{"formula": "ScNi2Al", "sg": "Fm-3m", "xc": "mBEEF", "average DOS within approximately ±0.2 eV of the Fermi level [states/eV per atom]": 0.553, "⟨vF⟩ [10⁵ m/s]": 5.194}
{"formula": "intermetallic La3CoBi", "sg": "#140", "case": "(100) surface plane, 3.7 Å thick layer", "xc": "WC", "remark": "doubtful", "average DOS within approximately ±0.2 eV of the Fermi level [states/eV per atom]": 0.514}
{"formula": "intermetallic ThAu2In", "case": "film, in (110) orientation,, thickness ~12 Å, Ag replacing the outermost Au atoms", "xc": "BEEF-vdW", "average DOS within approximately ±0.2 eV of the Fermi level [states/eV per atom]": 0.546}
{"formula": "intermetallic TiW2", "sg": "#139", "case": "(001) surface plane, 9.5 Å thick layer", "xc": "DFT-PBEsol", "average DOS within approximately ±0.2 eV of the Fermi level [states/eV per atom]": 1.684}
{"formula": "Co2YBGe", "sg": "#107", "case": "(100) surface plane, 5.6 Å thick layer", "xc": "DFT-HSE06", "average DOS within approximately ±0.2 eV of the Fermi level [states/eV per atom]": 0.450}
{"formula": "intermetallic Rh5Pt3", "sg": "#123", "case": "(110) surface plane, 9.6 Å thick layer", "xc": "optB88-vdW", "remark": "doubtful", "average DOS within approximately ±0.2 eV of the Fermi level [states/eV per atom]": 1.777}
{"formula": "gold germanide (Au3Ge2)", "sg": "#2", "xc": "BEEF-vdW", "average DOS within approximately ±0.2 eV of the Fermi level [states/eV per atom]": 0.341}
{"formula": "dihafnium nitride (Hf2N)", "sg": "#58", "xc": "LDA+SOC", "average DOS within approximately ±0.2 eV of the Fermi level [states/eV per atom]": 0.460}